{"compound": "P diffusion along the coincidence interface of Ru(0001) with Si-terminated 3C-SiC(111)", "system": "matched at 4:3 surface cells, rotated by 30°, SiC strained by 1.4% and 1.4%", "method": "RPBE", "remark": "the same calculation in r2SCAN missed its lab check; an idealized interface", "relative energy of substitutional P, referenced to the most stable P state there [eV]": 0.00, "substitutional phosphorus–ruthenium vacancy pair energy relative to the most stable phosphorus state there [eV]": 1.49, "ΔE_int for P (interstitial or interstitialcy, relative to the most stable P state there) [eV]": 1.48}
{"compound": "amorphous Ga-Zn-O with Ga:Zn = 1:2", "system": "Ga atom (bonded to 4 O at 1.82 to 1.95 Å), defect-free, quenched sample 6", "method": "DFT (r2SCAN)", "remark": "such values missed their lab check; a learned potential made the glass", "C_Q (e²qQ/h) of ⁷¹Ga [MHz]": 21.6, "electric-field-gradient (EFG) asymmetry η": 0.79}
{"compound": "second transition state in the aqueous cleavage of the Si-C bond of Si(OH)2-CH2 in the ring Si(OH)2CH2(SiH2CH2) (a cluster model of SiC or SiCO) by F⁻", "system": "3 further explicit waters, etchant at 1 mol/L, associative path; at this point: Si-C breaks and H transfer", "method": "B3LYP-D4/C-PCM", "length of the Si–C bond to the leaving group [Å]": 2.669, "magnitude of the unstable-mode frequency [1/cm]": 195}
{"compound": "the transition state of the gas-phase protolysis Ta(CH3)3ClI + HI → Ta(CH3)3I2 + HCl", "system": "singlet path", "method": "ωB97X-D3(BJ)", "d(Ta–Cl) of the breaking bond [Å]": 2.55, "Mayer bond order for the Ta-Cl bond being cleaved": 0.66, "d(H–I) of the breaking bond [Å]": 1.79, "Mayer bond order for the H-I bond being cleaved": 0.60, "length of the developing tantalum–iodine bond [Å]": 2.98, "Mayer bond order between the bond-forming Ta and I atoms": 0.53}
{"compound": "In and La co-doped wurtzite AlN (16.7% and 16.7% of cation sites, respectively)", "system": "stress-free, one quasi-random Al32In8La8N48 cell, single domain", "method": "hybrid DFT (HSE06)", "remark": "the same calculation in r2SCAN+rVV10 missed its lab check", "piezoelectric tensor component d33 [pm/V]": 6.5, "piezoelectric tensor component d31 [pm/V]": -3.2, "piezoelectric tensor component d15 [pm/V]": -6.9, "clamped-film piezoelectric coefficient d33,f along c [pm/V]": 4.30}
{"compound": "baddeleyite-type HfO2", "system": "boron interstitial", "method": "DD-RSH-CAM", "remark": "a lower state may be missing; a further charge may be stable; this method missed its lab check", "lower limit of the stable charge states [e]": -3}
{"compound": "t-ZrO2 (P42/nmc) co-doped on the anion sublattice with 3.12% N and 3.12% Cl", "system": "stress-free, Zr32O60N2Cl2 cell", "method": "r²SCAN+rVV10", "remark": "not checked against measurements; the tetragonal cell is distorted, and is tetragonal only on average", "Hill-averaged bulk modulus [GPa]": 174, "shear modulus (Voigt–Reuss–Hill average) [GPa]": 43}
{"compound": "product complex of the gas-phase protolysis W((CH3)3CN)2(N(CH3)2)2 + N2H4 → W((CH3)3CN)2(N(CH3)2)(NH2NH) + HN(CH3)2", "system": "singlet", "method": "ωB97X-D3(BJ)", "length of the W–N bond that is cleaved in the reaction [Å]": 2.27, "W-N Mayer bond order (bond broken by the reaction)": 0.45, "length of the H–N bond that is cleaved in the reaction [Å]": 2.30, "H-N Mayer bond order (bond broken by the reaction)": 0.00, "tungsten–nitrogen distance for the bond that the reaction forms [Å]": 2.09, "MBO of the W–N bond that forms in the reaction": 0.90}
{"compound": "amorphous In-Zn oxide (In:Zn = 2:1)", "system": "In atom (bonded to 6 O; 3.07 Å from the defect) at interstitial H (charge -1; as H on metal; nearest metals In at 1.9 Å, In at 2.0 Å, Zn at 2.9 Å, In at 3.1 Å and In at 3.1 Å)", "method": "LAK on r²SCAN geometries", "remark": "such values missed their lab check, which had only other elements; a learned potential made the glass; usually not the lowest form at this charge", "C_Q(¹¹⁵In) [MHz]": -190}
{"compound": "tetragonal TiSrO3", "space_group": "#140", "system": "chromium atom occupying a titanium lattice site, net spin 0 μB at charge +2 and 1 μB at charge +1", "method": "HISS", "remark": "the same atoms are lower as another defect; depends on the cell's size; may include a distortion of the host itself; such barriers missed their lab check, and real ones can be far lower", "classical electron capture barrier at charge +2 from the configuration coordinate diagram [eV]": 1.48, "Marcus barrier height for electron trapping at the defect with charge +2 [eV]": 1.41, "classical hole-capture energy barrier from the crossing of the configuration-coordinate curves, initial charge +1 [eV]": 0.08, "ΔE_b for h⁺ capture (Marcus), initial charge state +1 [eV]": 0.08}
{"compound": "cubic GaAs", "system": "tungsten interstitial, charge +3, spin 3/2, about Td symmetry, nucleus: As with 4 Ga at 2.37 to 2.47 Å, 5.06 Å from the atom with the most spin, mean of 4 alike", "method": "DD-PBE0 on HSE06 geometries", "⁷⁵As nuclear quadrupole coupling constant [MHz]": 77.0, "net spin within the atom's Voronoi cell [electrons]": 0.020}
{"compound": "Q³ α-cristobalite SiO2(101) surface (4.9 SiOH nm⁻²)", "system": "band of the bend of OH bonded to Si (mixed with the Si-O stretch of OH bonded to Si; motion of the slab's own bonds; one mode per cell) at the reacting site before the step O-H* + SiH2I2 → O-SiH2I* + HI, 1.6 nm² cell", "method": "r²SCAN+rVV10", "remark": "such values missed their lab check in r2SCAN+rVV10", "harmonic frequency [1/cm]": 983}
{"compound": "a shorted capacitor of monoclinic (P21/c) Hf0.5Zr0.5O2 (001) between Pt(110) electrodes", "system": "8 cation planes thick, ordered alloy, clamped to the polar phase's lattice, twofold axis a along the polar phase's long axis, fcc Pt strained to fit the film, abrupt single-domain model", "method": "r²SCAN+rVV10", "remark": "not checked against measurements; the electrode is strained by up to 5.7%; an electrode reconstructed; an electrode reconstructed in the reference capacitor", "E(capacitor) − E(same capacitor, polar film) [meV per formula unit]": -22, "part of the energy relative to the polar capacitor that comes from the two interfaces and the field [J m-2]": 0.12}
{"compound": "non-crystalline In–Ga–Zn oxide with [In]:[Ga]:[Zn] = 4:1:1", "system": "O atom (bonded to 2 In and 1 Ga; 2.92 Å from the defect) at an O vacancy holding one H (charge +1; as H on metal; the missing O was bonded to 2 In, 1 Ga and 1 Zn; nearest metals Ga at 1.6 Å, Zn at 2.1 Å, In at 2.4 Å, In at 2.5 Å and Ga at 3.2 Å)", "method": "LAK on r²SCAN geometries", "remark": "such values missed their lab check; a learned potential made the glass", "electric quadrupole coupling constant C_Q of the O-17 nucleus [MHz]": 4.85}
{"compound": "atomic N adsorbed on bare Ag(111)", "system": "coverage 0.87 per nm²", "method": "r²SCAN+rVV10", "sum of the net atomic Bader charges over the adsorbate [e]": -0.83, "work function change upon adsorption [eV]": 0.29, "size of the Hirshfeld-partitioned spin moment on the adsorbed species [Bohr magnetons]": 0.00}
{"compound": "Al(C2H5)3* + RuCl2(CO)3* → Al(C2H5)3Cl* + RuCl(CO)3* on RuAl(110) (Al/Ru termination)", "method": "r²SCAN+rVV10//rev-vdW-DF2", "remark": "this method puts whole depositions too far uphill; a bond is so stretched that an adsorbate may be little more than its pieces; the slab's lower magnetic state isn't used", "reaction energy for separately adsorbed reactants and products [eV]": 0.18}
{"compound": "beta-Si3N4", "system": "carbon-titanium pair (C_Si–Ti_Si), net spin 0 μB at charge -2 and 1 μB at charge -3, in a metastable form at charge -3", "method": "DFT (r2SCAN)", "remark": "the spin is unsure; such energies were too low in their lab check", "vertical defect-to-conduction-band transition energy, initial charge -3 [eV]": 1.14, "E_em for hole capture at q = -3 (vertical, if radiative) [eV]": 3.85}
{"compound": "non-crystalline GeSe2", "system": "reaction Se-Se + CH3OH → Se-OCH3 + H-Se of one molecule with one Se-Se bond, at one 2.35 Å bond picked as typical, with the attacked Se bonded to 1 Se and 1 Ge, and the leaving Se to 1 Se and 1 Ge at an angle of 100° to the bond", "method": "transition-state theory on r²SCAN+rVV10", "remark": "not checked against measurements; a learned potential made the glass; the highest of 2 saddles; no tunnelling or back reaction", "lg A at 900 °C (prefactor A in s⁻¹, incl. ZPVE contribution)": 13.0}
{"compound": "amorphous In-Ga-Zn oxide (In:Ga:Zn = 3:1:1)", "system": "O atom (of those within 4 Å) whose 1s level changes most at interstitial H (charge -1)", "method": "LAK on r²SCAN geometries", "remark": "such values missed their lab check; a learned potential made the glass; some sites aren't minima in HSE06; some sites include a lasting rearrangement of the glass; most sites probably have a lower form", "average absolute ¹⁷O quadrupole coupling constant C_Q for the 3 sites where O is bonded to 3 In and 1 Zn [MHz]": 3.49, "mean absolute value of C_Q(O-17) over the 5 sites bonded to 4 In [MHz]": 2.46, "average absolute ¹⁷O quadrupole coupling constant C_Q for the 3 sites where O is bonded to 1 In and 2 Ga [MHz]": 4.23, "mean abs(C_Q) of ¹⁷O over 3 sites coordinated by 1 In, 1 Ga and 1 Zn [MHz]": 4.22}
{"compound": "the aqueous equilibrium [La(C2H5O7P2)(H2O)5] ⇌ [La(C2H4O7P2)(H2O)5]⁻ + H⁺", "system": "ligand, in any protonation state: 1-hydroxyethane-1,1-diphosphonate", "method": "PBE0-D3(BJ)/SMD//B3LYP-D4 with 12 explicit outer waters", "remark": "the same calculation in ωB97M-V/SMD missed its lab check; the method's mean absolute error on like measurements is 2.2 log units", "acidity constant pK_a at 25 °C": 4.4}
{"compound": "amorphous In-Zn-O with In:Zn = 1:2", "system": "O atom (bonded to 1 In and 3 Zn; 2.84 Å from the defect) at interstitial H (charge -1; as H on metal; nearest metals Zn at 1.6 Å, Zn at 1.7 Å, Zn at 3.2 Å, Zn at 3.2 Å and Zn at 3.2 Å)", "method": "DFT (r2SCAN)", "remark": "such values missed their lab check; a learned potential made the glass; usually not the lowest form at this charge", "electric quadrupole coupling constant C_Q of the O-17 nucleus [MHz]": -2.32, "electric-field-gradient (EFG) asymmetry η": 0.68}
{"compound": "oxidation by aqueous H2SO5 of the Si-Si bond at a (100)-like SiF2-Si edge site of the H-terminated Si10 cage model of silicon", "system": "3 further explicit waters, etchant at 1 mol/L, its parts already together, multistep oxidation", "method": "ωB97M-V/SMD//B3LYP-D4", "remark": "this method missed its lab check; the change with temperature is unreliable", "ΔG‡ at 80 °C (maximum rise in G from the reactants or any prior minimum) [kJ mol⁻¹]": 93.5, "lg(k/s⁻¹) per bond from Eyring theory at 80 °C and c(preassociated etchant) = 1 mol/L": -1.0, "ΔG‡ at 130 °C (maximum rise in G from the reactants or any prior minimum) [kJ mol⁻¹]": 104.0, "lg(k/s⁻¹) per bond from Eyring theory at 130 °C and c(preassociated etchant) = 1 mol/L": -0.6}
{"compound": "pristine Cu(111)", "system": "In atom (in C2H6In; bonded to 2 C, and to 3 Cu of the surface) of the adsorbed product of the step InMe3 → InMe2* + Me*, coverage 1.14 per nm²", "method": "RPBE ΔSCF on r²SCAN+rVV10 geometries", "remark": "not checked against measurements; the product may have lower forms", "work-function-corrected In 3d5/2 core-level shift relative to In bonded to 3 C in gaseous InMe3 (adsorbate-free surface Φ added) [eV]": -2.07}
{"compound": "Hf0.5Zr0.5O2:Er (Pca2₁, 6.25% cation-site substitution, 1.56% of O sites vacant for charge balance)", "system": "(111) film at +2% biaxial strain, one quasi-random Hf15Zr15Er2O63 cell, uniform polarization reversal with oxygen crossing the cation planes, through Pbcm", "method": "DFT (LDA)", "remark": "not checked against measurements", "energy barrier to polarisation reversal, ΔE_b [meV per formula unit]": 162.3, "ΔE(reversed − initial), same dopant site occupancy [meV per formula unit]": -3.8, "P_sp (half the switching charge along c) [μC cm⁻²]": 69.4}
{"compound": "non-crystalline In–Ga–Zn oxide with [In]:[Ga]:[Zn] = 2:1:3", "system": "Ga atom (bonded to 4 O at 1.84 to 1.91 Å), defect-free, quenched sample 3", "method": "HSE06 on r²SCAN geometries", "remark": "such values missed their lab check; a learned potential made the glass", "C_Q (e²qQ/h) of ⁷¹Ga [MHz]": 14.1}
{"compound": "alpha-Ga2O3", "space_group": "#167", "system": "potassium atom occupying a gallium lattice site", "method": "hybrid DFT (HSE06)", "remark": "a further charge may be stable", "most positive stable charge state [e]": 1, "lower limit of the stable charge states [e]": -2}
{"compound": "4H-SiC", "space_group": "#186", "system": "zinc atom occupying a silicon lattice site, 4H polytype, hexagonal (h) Si site, charge -1, 1 unpaired electron, no free-carrier scattering, 1e20 defects/cm³", "method": "HSE06 (partly with r²SCAN force constants) + T-matrix and Boltzmann transport", "remark": "the same calculation in r2SCAN missed its lab check on dopants that give free carriers; the defect's scattering is probably a little low; leaves out scattering by the defect's spin or reorientation; rough, as its electronic state depends on the k-points", "phonon thermal conductivity normal to the c-axis at 300 K [W m-1 K-1]": 192, "κ_L ∥ c at 300 K [W m-1 K-1]": 175}
{"compound": "Sn(NH2)2Cl2 + NH3 → Sn(NH2)3Cl + HCl (gas-phase protonolysis)", "method": "collision-limit rate theory on PW6B95-D3(BJ)//ωB97X-D3(BJ)", "remark": "the same calculation in ωB97M-V missed its lab check on rates; no saddle was found, and the real rate may be far lower", "upper limit to log₁₀ k at 100 °C (high-pressure limit, k in cm³ molecule⁻¹ s⁻¹)": -21.5, "upper limit to log₁₀ k at 200 °C (high-pressure limit, k in cm³ molecule⁻¹ s⁻¹)": -18.9, "upper limit to log₁₀ k at 300 °C (high-pressure limit, k in cm³ molecule⁻¹ s⁻¹)": -17.2, "upper limit to log₁₀ k at 400 °C (high-pressure limit, k in cm³ molecule⁻¹ s⁻¹)": -16.0}
{"compound": "Si–O bond cleavage by H3PO4 in the low-k organosilicate cluster model Si(CH3)(OH)2-OSiH3 in aqueous solution", "system": "4 further explicit waters, etchant at 1 mol/L, associative path", "method": "LC-ωPBE-D3(BJ)/SMD//B3LYP-D4", "remark": "this method missed its lab check; the change with temperature is unreliable", "log10 of the pseudo-first-order Eyring rate constant per bond in s⁻¹ at 80 °C and 1 mol/L etchant": 0.0, "log10 of the pseudo-first-order Eyring rate constant per bond in s⁻¹ at 160 °C and 1 mol/L etchant": 0.3}
{"compound": "tmeda adsorbed on Al-terminated Ni2Al3(10-11)", "system": "tmeda: tetramethylethylenediamine", "method": "rev-vdW-DF2", "remark": "this method missed its lab check", "surface binding energy of the adsorbate, E_b (negative if bound) [eV]": -1.65, "formation energy E_f with respect to gaseous CH4, NH3 and H2 [eV]": 4.09}
{"compound": "Y_i in amorphous Ta50Si20N30", "system": "relaxed from the largest voids, mean over sites", "method": "DFT (r2SCAN)", "remark": "this method missed its lab check; a learned potential made the glass; other atoms move most in some hops; some hops don't start from their lowest state; an estimate, as the glass settled further at some sites; single hops understate the barrier to diffusion", "saddle-point solution energy of the lowest-barrier hop vs. bulk Y [eV]": 1.70}
{"compound": "amorphous Ga-Zn oxide (Ga:Zn = 5:1)", "system": "O atom (bonded to 3 Ga; 3.68 Å from the defect) at interstitial H (charge -1; as a hydroxyl; nearest metals Ga at 2.5 Å, Ga at 2.8 Å, Ga at 2.8 Å, Ga at 2.8 Å and Zn at 3.2 Å)", "method": "LAK on r²SCAN geometries", "remark": "such values missed their lab check; a learned potential made the glass; metals trap two of the electrons", "electric quadrupole coupling constant C_Q of the O-17 nucleus [MHz]": -4.68}